Simulation summary

Crystal  Symmetry  System  Theory  Remark  Result
an O vacancy near the interface of Hf0.5Zr0.5O2/SiO2 on Si(001)  -  0.1 Å into the amorphous SiO2 from interface 2, the first interface of SiO2 with Hf0.5Zr0.5O2, at a site bonded to 1 Hf + 1 Si + 1 Zr, Fermi level at the VBM of Si, against O2 molecules  HISS  one site in one model; not checked against measurements  defect formation energy in charge state +1 5.36 eV; defect formation energy in charge state 0 6.67 eV
wurtzite ZnO  P63mc  N on O's site, charge +1, 2 unpaired electrons, no free-carrier scattering, 1e20 defects/cm³  HSE06 (partly with r2SCAN force constants) + T-matrix and Boltzmann transport  the same calculation in r2SCAN missed its lab check on dopants that give free carriers; the defect's scattering is probably a little low; leaves out scattering by the defect's spin or reorientation; from a small supercell, whose images affect the defect strongly  mean defect-induced phonon scattering rate at 1.5 THz 80 ns⁻¹; mean defect-induced phonon scattering rate at 2 THz 81 ns⁻¹; mean defect-induced phonon scattering rate at 3 THz 76 ns⁻¹; mean defect-induced phonon scattering rate at 4 THz 53 ns⁻¹
the gas-phase dissociative ionization e⁻ + HfCp(NMe2) → HfCp + NMe2⁺ (rearranged) + 2 e⁻  -  -  B2GP-PLYP-D3(BJ)//ωB97X-D3(BJ)  not checked against measurements; spin-contaminated  thermodynamic energy threshold E_thr at 0 K 9.70 eV
Mo(100) with one top-layer Mo atom replaced by Hf  -  -  RPBE on rescaled rev-vdW-DF2 geometries  the same calculation in rev-vdW-DF2 missed its lab check on pure metals  substitution energy E_sub (Hf on the Mo site, elemental solid reference states) -1.05 eV; solute segregation energy (zero at the corresponding site 4.6 Å deep, negative where this site is more stable) -1.05 eV
bare W(211)  -  recoil ejection of W from the surface, kick along the outward normal to the W atom, which has 8 W-W bonds to the surface and is outermost, 0.98 nm² cell at 0 K, one trajectory after a recoil of 10.59 eV  r2SCAN molecular dynamics  -  elevation of W relative to its starting height at an elapsed time of 195.63 fs 3.55 Å; elevation of W relative to its starting height at an elapsed time of 249.63 fs 4.02 Å
4H-CSi  No. 186  point defect Rh_i, 4H polytype, charge 0, spin 1/2, about C1 symmetry, nucleus: Rh with 4 C at 1.96 to 2.21 Å and 6 Si at 2.14 to 2.57 Å, part of the defect, 1.96 Å from the atom with the most spin  r2SCAN on HSE06 geometries  transition-metal guests' couplings missed their lab check; the orbital term is left out, and may be large  ¹⁰³Rh isotropic hyperfine coupling constant A_iso 23.7 MHz; anisotropic ¹⁰³Rh hyperfine constant b (A∥ = a + 2b) 8.51 MHz
beta-Ga2O3  C2/m  C on O's site next to Zn on Ga's site, in its lowest form at each charge  DFT (r2SCAN)  the pair may not be bound; not checked against measurements  lowest principal value of the force dipole tensor at defect charge q = -1, Fermi level at the top of the valence band (positive when it dilates the crystal) -2.0 eV; second-largest principal value of the elastic dipole tensor Pij at q = -1 with the Fermi level at the valence band edge (positive sign for expansion) 14.3 eV; maximum eigenvalue of the elastic dipole tensor Pij for q = -1 and EF = E_VBM (positive = expansive) 14.8 eV
a perfect crystal of fcc Cu  -  pulled normal to (-1-15) at 0 K with the lateral lattice held and no shear, in its smallest cell, which allows no slip, tension positive  DFT (r2SCAN)  -  normal stress under 0% tensile strain 0.0 GPa; normal stress under 3% tensile strain 5.5 GPa; normal stress under 6% tensile strain 10.2 GPa; normal stress under 9% tensile strain 14.2 GPa; normal stress under 12% tensile strain 17.2 GPa; normal stress under 15% tensile strain 19.8 GPa
clean (001) face of HfO2 in the monoclinic phase  -  Ga atom (bonded to 3 C, and to O of the surface) of intact adsorbed GaMe3, coverage = 0.95/nm2  PBEsol ΔSCF on r2SCAN+rVV10 geometries  not checked against measurements; the surface is metastable, as it has a lower form  chemical shift of the Ga 2p3/2 binding energy referenced to Ga bonded to 3 C in trimethylgallium (TMG) vapor -1.08 eV
the reaction Cu(hfac)(cod)* → Cu(cyclo[CH2CH2CHCHCH2CHCHCH])(hfac)* + H* on Al/Cu-terminated θ-CuAl2(101)  -  cod: 1,5-cyclooctadiene, hfac: hexafluoroacetylacetonate  rev-vdW-DF2  this method puts whole depositions too far uphill; a bond is so stretched that an adsorbate may be little more than its pieces  reaction energy with each species adsorbed separately 0.11 eV
lone Bi adatom on an octahedrally coordinated (1T) PtSe2 monolayer  -  -  transition-state theory on PBEsol with r2SCAN+rVV10's prefactor  the same calculation in r2SCAN+rVV10 missed its lab check on barriers; a closer site of lower spin may have been missed; assumes that the spin changes freely along the path; only a scale, as the barrier is under 3 kT  k_hop per path along the easiest direction (T = 400 °C) 2.5e+11 s⁻¹
α-Al2O3  No. 167  Hf_Al-Si_Al complex, charge 0, atom: Hf with 6 O at 2.02 to 2.17 Å and 1 Si at 2.52 Å, part of the defect  r2SCAN ΔSCF  such values missed their lab check, which had only other elements; the frozen core may make Hf's shifts 10 to 20% too large  Hf 4f core-level shift with respect to Hf_Al in the +1 charge state -2.29 eV; Hf 4f initial-state CLS vs. Hf_Al (q = +1) -2.00 eV; final-state contribution to the Hf 4f core-level shift relative to Hf on the Al site in charge state +1 -0.29 eV
Zr(NEtMe)4 adsorbed on bare GaAs(110)  -  molecular adsorption, coverage 0.55 nm⁻²  r2SCAN+rVV10  -  d_min(Zr_ads-As_surf) 2.89 Å; d_min(N_ads-Ga_surf) 2.06 Å; maximum adsorption-induced Zr–N bond length change 0.180 Å; maximum adsorption-induced C–N bond length change 0.038 Å; maximum adsorption-induced C–H bond length change -0.012 Å
gas-phase reaction SiH3N(CH3)2 + (CH3)2NNH2 → SiH3NHN(CH3)2 + HN(CH3)2  -  -  ωB97X-D3(BJ)  -  reaction entropy ΔSr (298 K, 1 bar) -2.3 J/(mol K); zero-point energy correction to the reaction enthalpy -0.7 kJ mol⁻¹
amorphous SiO2 slab carrying 4.1 F atoms per nm² of surface  -  etch step (*O)2SiF2 + CH3F(g) → (*O)SiF3 + *OCH3 (CH3F breaking the Si-O back bond; once the site has reacted with 1 HF), central Si with r(Si–F) = 1.56, 1.57 Å and r(Si–O) = 1.60, 1.60 Å before reaction, scissile bond 1.60 Å, A_cell = 1.45 nm²  transition-state theory on r2SCAN+rVV10  this method missed its lab check on barriers; one patch of a glass that a learned potential made; one site of one small amorphous model; the surface is metastable, as it has a lower form  decadic logarithm of the barrier-crossing frequency per vacant site in s⁻¹ from the gas at 1 Torr and 25 °C -31.6; decadic logarithm of the barrier-crossing frequency per vacant site in s⁻¹ from the gas at 1 Torr and 250 °C -17.3; decadic logarithm of the barrier-crossing frequency per vacant site in s⁻¹ from the gas at 1 Torr and 600 °C -9.5; log10(k/s⁻¹) for barrier crossing from the adsorbed state at 25 °C -26.3; log10(k/s⁻¹) for barrier crossing from the adsorbed state at 250 °C -10.0; log10(k/s⁻¹) for barrier crossing from the adsorbed state at 600 °C -1.2
BaF2  No. 225  CaF2 prototype, tensile axis ∥ [110], all other σij = 0  DFT (r2SCAN)  -  transverse strain ε_[001] under an applied tensile strain of 15% -3.3 %
amorphous oxide with a metal composition of In:Ga:Zn = 4:2:3  -  O atom (bonded to 1 In and 2 Zn; 2.76 Å from the defect) at an O vacancy with one H 2.8 Å away (charge -1; as H on metal; the missing O was bonded to 3 In; the metals nearest to the vacant site are In at 1.9 Å, In at 2.0 Å, In at 2.5 Å, In at 3.1 Å and In at 3.2 Å)  DFT (r2SCAN)  not checked against measurements; a learned potential made the glass; metals trap two of the electrons, and in HSE06 such forms are almost never as stable as charge +1; without the cell's charged background, about 0.2 eV higher per unit of positive charge; with the core hole its sign may differ  O 1s binding energy shift in the initial-state approximation, relative to the O mean in the pristine film -0.44 eV; initial-state O 1s core-level shift (CLS) from the same atom's binding energy in the pristine structure 0.09 eV
amorphous oxide with a metal composition of In:Ga:Zn = 3:2:1  -  In atom (bonded to 4 O at 2.00 to 2.17 Å), defect-free, melt-quenched sample 8  HSE06 on r2SCAN geometries  such values missed their lab check, which had only other elements; a learned potential made the glass  ¹¹⁵In quadrupolar coupling constant C_Q -463 MHz
zinc cluster (n = 3) on a bare RuAl(110) substrate  -  adsorption only, no surface reaction  r2SCAN+rVV10  this method missed its lab check; the slab's magnetism may be an artefact  energy of the non-flat (heaped or upright) geometry referenced to the flat-lying geometry 1.54 eV
zinc-blende GeSi  -  point defect Mn_i, an ordered alloy, charge +2, spin 5/2, about Td symmetry, nucleus: Ge with 4 Si at 2.40 to 2.47 Å and 1 Mn at 2.83 Å, 2.83 Å from the atom with the most spin, mean of 6 alike  hybrid DFT (HSE06)  the isotropic part lacks core polarization  isotropic component of the germanium-73 hyperfine tensor -2.03 MHz; uniaxial part (A∥ − A_iso)/2 of the Ge-73 hyperfine tensor -0.51 MHz
the gas-phase dissociative ionization e⁻ + Te(OH)(OtBu) → Te(OtBu)⁺ + OH + 2 e⁻  -  -  ωB97M-V//ωB97X-D3(BJ)  not checked against measurements  thermodynamic energy threshold E_thr at 0 K 10.79 eV
O interstitial near the amorphous HfO2/amorphous In2O3 interface  -  5.0 Å deep in the a-In2O3 layer measured from interface 2, with bonds to 2 In and 1 O when charged +2, and to 3 In when charged -2  hybrid DFT (HSE06)  one site in one model; a metastable level; the glass itself may hold the carrier; includes a wider rearrangement of the stack; the defect moves or rebonds away from this site; not converged with the cell's size; its depth differs with its charge; this method missed its lab check  trap energy ET − EV for the +1/0 transition, with respect to the a-In2O3 valence band 0.84 eV; trap depth below the conduction band of amorphous In2O3, +1/0 transition 1.20 eV; trap energy ET − EV for the +1/0 transition, with respect to the a-HfO2 valence band 0.92 eV; trap depth below the conduction band of amorphous HfO2, +1/0 transition 4.64 eV
AlCTa2  No. 194  point defect Be_Ta  DFT (r2SCAN)  not checked against measurements  Be impurity formation energy, referenced to bulk Be and bulk Ta 2.37 eV
amorphous In-Ga-Zn oxide (In:Ga:Zn = 1:1:4)  -  mean spectrum of 8 random O atoms, defect-free, quenched sample 5, 1 eV broadening, energy scale calibrated to ZnO's measured peak  LAK with a full core hole on r2SCAN geometries  not checked against measurements; a learned potential made the glass  σ_abs at the only O K-edge peak 0.92 Mb